Simulation summary

According to r²SCAN, A15 Ti3Au has a states at the Fermi level of 0.85 per eV per atom.
At the r²SCAN level, monoclinic V2Ni3Rh4 (space group C2/m) shows a states at the Fermi level of 1.00 per eV per atom.